NaLiCdSiSe4 (Pc); r2SCAN+rVV10; formation energy -0.9 eV per atom
K2NaSc9In6Se18 (Cmcm); r2SCAN; formation energy -1.5 eV per atom
MgHgTe2 (I-42d); r2SCAN+rVV10; formation energy -0.6 eV per atom
Ti5SiSb3 (Pnma); r2SCAN; formation energy -0.6 eV per atom
SbAs3O6 (P4_332); r2SCAN+rVV10; formation energy -1.3 eV per atom
Li4Mn3Si2 (Pm); PBEsol; formation energy 0.1 eV per atom
CuMnS2 (Pna2_1); r2SCAN; formation energy -0.7 eV per atom
CrMn7Si2B3 (Pmmn); r2SCAN; formation energy -0.3 eV per atom
TlBi7In3IrTa4O28 (P1); HSE06; formation energy -1.8 eV per atom
Ca3V5O12 (R-3c); r2SCAN+U; formation energy -2.8 eV per atom
Ta3Co2Sb2 (I4/mmm); r2SCAN; formation energy 0.0 eV per atom
Sc2SiO5 (Pnnm); r2SCAN; formation energy -3.5 eV per atom
NiPtAl (P-62m); r2SCAN; formation energy -0.7 eV per atom
Sr4Bi3 (I-43d); r2SCAN+rVV10; formation energy -1.1 eV per atom
Ti5TaPd8 (Pmmm); r2SCAN; formation energy -0.6 eV per atom
Sc2TiO5 (Cmc2_1); HSE06; formation energy -3.6 eV per atom
SrCdZn3Se5 (P2_13); r2SCAN+rVV10; formation energy -1.0 eV per atom
Ba3FeSi2O8 (C2/m); r2SCAN; formation energy -3.0 eV per atom
Cs2La2AsS2 (R-3m); r2SCAN+rVV10; formation energy -1.8 eV per atom
Fe3Pt (Pm-3n); BEEF-vdW; formation energy -0.1 eV per atom
NaMn2FeO6 (Pnma); r2SCAN+U; formation energy -1.9 eV per atom
Ca3MgSnTe5 (P3m1); r2SCAN+rVV10; formation energy -1.4 eV per atom
Mg15AlTe8Se8 (Cm); HSEsol; formation energy -1.1 eV per atom
Hg36O35(O3) (P1); HSE06; formation energy -0.2 eV per atom
HfZr4C4 (I4/m); r2SCAN; formation energy -0.9 eV per atom
NbMnCo2 (Fm-3m); r2SCAN; formation energy -0.2 eV per atom
Sc2Zr8O19 (P-4m2); r2SCAN+rVV10; formation energy -3.8 eV per atom
Cs4Ni2Te5S (P1); r2SCAN+rVV10; formation energy -0.8 eV per atom
YPd (Pnma); r2SCAN; formation energy -0.9 eV per atom; vs experiment: YPd (phase not stated): formation enthalpy -190 kJ/mol (298 K, high temperature calorimetry)
Cr4C3N (P-6m2); r2SCAN; formation energy -0.1 eV per atom
Mn4Co4Rh4SnSb3 (P4/mmm); r2SCAN; formation energy -0.4 eV per atom
Ti5Nb3N10 (Amm2); r2SCAN; formation energy -1.5 eV per atom